Simulation summary

## Ni2InS3 (space group No. 7)
DFT (r2SCAN) results
max. atomic-sphere spin moment ms: 1.10 Bohr magnetons
ΔE (lowest non-altermagnetic order minus lowest altermagnetic order): -14 meV per magnetic atom

## CsNaSeO4 (space group P63)
r²SCAN shifted to the HSE06 gap results
absorption threshold for vertical transitions at α = 1 μm⁻¹: 6.84 eV
theoretical absorption onset relative to the band gap: 0.97 eV
absorption threshold for vertical transitions at α = 10 μm⁻¹: 7.13 eV
absorption coefficient at 589 nm from direct transitions: 0.00 per μm
theoretical maximum power conversion efficiency of a 0.5 μm thick solar cell from direct absorption: 0.0 %

## Sc2CoAl4Ge2 (space group No. 139)
DFT (r2SCAN) results
elastic tensor component C11: 216 GPa
elastic tensor component C12: 47.6 GPa
elastic tensor component C13: 49.0 GPa
elastic tensor component C33: 225 GPa
elastic tensor component C44: 58.3 GPa
elastic tensor component C66: 68.2 GPa

## Sr2PaS4 (space group No. 55)
r²SCAN+rVV10 shifted to the HSE06 gap results
theoretical absorption onset relative to the band gap: 0.07 eV
absorption threshold for vertical transitions at α = 10 μm⁻¹: 4.85 eV
absorption coefficient at 589 nm from direct transitions: 0.00 per μm
theoretical maximum power conversion efficiency of a 0.5 μm thick solar cell from direct absorption: 14.5 %